DFT results

At the PBEsol ΔSCF on r²SCAN+rVV10 geometries level, a surface Al atom (bonded to 3 O, and to Cl of the adsorbate; 0.3 Å above the adsorbate-free surface's top heavy atom; one of 3 alike) beside intact adsorbed InCl3 on bare α-Al2O3(0001) (coverage 0.73 per nm²) (remark: its lab check passed, but had no case like this) shows a ΔBE(Al 2p3/2) vs. the substrate peak of 0.45 eV.